First-principles data

- gas-phase addition Rh(Me-amd)(CO)₂ + SiH₂Cl₂ = Rh(Me-amd)(SiH₂Cl)Cl(CO)₂, Me-amd: N,N'-dimethylacetamidinate: PW6B95-D3(BJ)//ωB97X-D3(BJ) (remark: the same calculation in ωB97M-V missed its lab check on activation energies; a lower saddle may exist) ΔH‡(298 K) relative to separated reactants on the singlet surface 73.1 kJ mol⁻¹
- gas-phase protolysis TiCpCl3 + HCOOH → Ti(HCOO)Cl3 + CpH: PBE0-D3(BJ)//ωB97X-D3(BJ) (remark: the same calculation in ωB97M-V missed its lab check on activation energies) ΔH‡(298 K) relative to separated reactants on the singlet surface 116.8 kJ mol⁻¹
- gas-phase oxidative addition Ir(hfac)(CO)₂ + CH₃CH₂I → Ir(C₂H₅)(hfac)I(CO)₂, hfac = 1,1,1,5,5,5-hexafluoropentane-2,4-dionate, hfac: hexafluoroacetylacetonate: r2SCAN-D4//ωB97X-D3(BJ) (remark: the same calculation in ωB97M-V missed its lab check on activation energies; backside and radical paths weren't searched) ΔH‡(298 K) relative to separated reactants on the singlet surface 129.1 kJ mol⁻¹
- abstraction GeH₄(g) + NH₂(g) → GeH₃(g) + NH₃(g): r2SCAN-D4//ωB97X-D3(BJ) (remark: the same calculation in ωB97M-V missed its lab check on activation energies) Δ‡H at 298 K (doublet PES, referenced to separated reactants) -4.0 kJ mol⁻¹
- gas-phase insertion MoHCp(CO)3 + SiCl2 → Mo(SiHCl2)Cp(CO)3: PBE0-D3(BJ)//ωB97X-D3(BJ) (remark: the same calculation in ωB97M-V missed its lab check on activation energies) ΔH‡(298 K) relative to separated reactants on the singlet surface 20.7 kJ mol⁻¹
- the gas-phase protolysis W(NH2)F5 + NH3 → W(NH2)2F4 + HF: CCSD(T)//ωB97X-D3(BJ) (ωB97X-V for some structures) (remark: the same calculation in ωB97M-V missed its lab check on activation energies; its basis overbinds saddles with such heavy atoms, so the barrier is probably too low) ΔH‡(298 K) relative to separated reactants on the singlet surface 55.0 kJ mol⁻¹
- gas-phase reaction Si(CH₃)₃(NH₂) + NH₃ → Si(CH₃)₂(NH₂)₂ + CH₄: r2SCAN-D4//ωB97X-D3(BJ) (remark: the same calculation in ωB97M-V missed its lab check on activation energies) ΔH‡(298 K) relative to separated reactants on the singlet surface 179.1 kJ mol⁻¹
- the gas-phase protolysis Ni(CH2CHCH2)Cp + PH3 → Ni(PH2)Cp + CH3CHCH2: PBE0-D3(BJ)//ωB97X-D3(BJ) (remark: the same calculation in ωB97M-V missed its lab check on activation energies) ΔH‡(298 K) relative to separated reactants on the singlet surface 48.5 kJ mol⁻¹
- gas-phase protolysis Pt(CH3)3Cp + PH3 → Pt(CH3)2(PH2)Cp + CH4: ωB97M-V//ωB97X-D3(BJ) (remark: this method missed its lab check on activation energies) ΔH‡(298 K) relative to separated reactants on the singlet surface 175.8 kJ mol⁻¹
- the gas-phase protolysis MoCl2I3 + HI → MoClI4 + HCl: PW6B95-D3(BJ)//ωB97X-D3(BJ) (remark: the same calculation in ωB97M-V missed its lab check on activation energies) Δ‡H at 298 K (doublet PES, referenced to separated reactants) 18.6 kJ mol⁻¹
- exchange reaction SnH₃(CH₃)(g) + BH₃(g) → SnH₄(g) + BH₂CH₃(g): r2SCAN-D4//ωB97X-D3(BJ) (remark: not checked against measurements) ΔH‡(298 K) relative to separated reactants on the singlet surface 24.3 kJ mol⁻¹
- WO₂Cl₂(g) + (CH₃)₃CNH₂(g) → WO₂((CH₃)₃CNH)Cl(g) + HCl(g): PW6B95-D3(BJ)//ωB97X-D3(BJ) (remark: the same calculation in ωB97M-V missed its lab check on activation energies) ΔH‡(298 K) relative to separated reactants on the singlet surface 32.0 kJ mol⁻¹
- gas-phase silylation reaction Mo(CH₂CHCH₂)₄ + SiH₄ → Mo(CH₂CHCH₂)₃(SiH₃) + CH₃CHCH₂: ωB97M-V//ωB97X-D3(BJ) (remark: not checked against measurements; part of the path wasn't followed, so the barrier may be higher) ΔH‡(298 K) relative to separated reactants on the singlet surface 104.8 kJ mol⁻¹
- gas-phase reaction CoCp2 + SiF(OSiH3)3 → CoCpF + Si(OSiH3)3(cyclo[CHCHCHCHCH]), second reactant: a molecular model of a fluoride; surface modeled: silica: PW6B95-D3(BJ)//ωB97X-D3(BJ) (remark: not checked against measurements; the saddle lies below the separated products) ΔH_act at 298 K (quartet PES, separated reactants as zero) 140.0 kJ mol⁻¹
- abstraction TaF₅(g) + GeH₃(g) → TaF₄(g) + GeH₃F(g): ωB97M-V//ωB97X-D3(BJ) (remark: this method missed its lab check on activation energies; the saddle lies below the separated products; strong spin-orbit coupling is left out) Δ‡H at 298 K (doublet PES, referenced to separated reactants) 36.1 kJ mol⁻¹
- the gas-phase abstraction Ru(CH2CHCH2)2(cod) + CH3 → Ru(cyclo[CH2CH2CHCHCH2CHCHCH])(CH2CHCH2)2 + CH4, cod: 1,5-cyclooctadiene: PW6B95-D3(BJ)//ωB97X-D3(BJ) (remark: the same calculation in ωB97M-V missed its lab check on activation energies) Δ‡H at 298 K (doublet PES, referenced to separated reactants) 23.1 kJ mol⁻¹
- the gas-phase protolysis TiF4 + CH3CH2OH → Ti(CH3CH2O)F3 + HF: CCSD(T)//ωB97X-D3(BJ) (remark: the same calculation in ωB97M-V missed its lab check on activation energies; the saddle lies below the separated products; its basis overbinds saddles with such heavy atoms, so the barrier is probably too low) ΔH‡(298 K) relative to separated reactants on the singlet surface 6.0 kJ mol⁻¹
- gas-phase protolysis Al(CH₃CH(CH₃)O)(CH₃)₂ + PH₃ → Al(CH₃CH(CH₃)O)(CH₃)(PH₂) + CH₄: r2SCAN-D4//ωB97X-D3(BJ) (remark: the same calculation in ωB97M-V missed its lab check on activation energies) ΔH‡(298 K) relative to separated reactants on the singlet surface 72.4 kJ mol⁻¹
- gas-phase reaction GeCl₂(OCH₃)₂ + CH₃OH → GeCl(OCH₃)₃ + HCl: ωB97M-V//ωB97X-D3(BJ) (remark: this method missed its lab check on activation energies) ΔH‡(298 K) relative to separated reactants on the singlet surface 50.9 kJ mol⁻¹
- the gas-phase ligand exchange SiH(N(CH3)2)3 + GeH4 → SiH2(N(CH3)2)2 + GeH3N(CH3)2: PW6B95-D3(BJ)//ωB97X-D3(BJ) (remark: not checked against measurements) ΔH‡(298 K) relative to separated reactants on the singlet surface 128.2 kJ mol⁻¹
- gas-phase abstraction TiCpCl3 + SiCl3 → TiCpCl2 + SiCl4: PBE0-D3(BJ)//ωB97X-D3(BJ) (remark: the same calculation in ωB97M-V missed its lab check on activation energies) Δ‡H at 298 K (doublet PES, referenced to separated reactants) -22.5 kJ mol⁻¹
- exchange reaction GeCl₄(g) + BBr₃(g) → GeBrCl₃(g) + BBr₂Cl(g): r2SCAN-D4//ωB97X-D3(BJ) (remark: not checked against measurements) ΔH‡(298 K) relative to separated reactants on the singlet surface 100.5 kJ mol⁻¹
- gas-phase reaction Sn(CH₃)₂Cl₂ + HCl → Sn(CH₃)Cl₃ + CH₄: r2SCAN-D4//ωB97X-D3(BJ) (remark: the same calculation in ωB97M-V missed its lab check on activation energies) ΔH‡(298 K) relative to separated reactants on the singlet surface 92.1 kJ mol⁻¹
- the gas-phase protolysis SiH2Br2 + H2 → SiH3Br + HBr: CCSD(T)//ωB97X-D3(BJ) (remark: the same calculation in ωB97M-V missed its lab check on activation energies; its basis overbinds saddles with such heavy atoms, so the barrier is probably too low) ΔH‡(298 K) relative to separated reactants on the singlet surface 216.0 kJ mol⁻¹